Computed values

Compound	Space group	System	Functional	Remark	log10 of the defect diffusivity in the basal plane in cm²/s at 300 °C
Si2 W1	I4/mmm, #139	V_W–V_Si complex	r2SCAN + transition-state theory with r2SCAN vibrations	this method missed its lab check on diffusion in compounds; a lower path may exist; uses lower magnetic states in which it wasn't relaxed	-38.8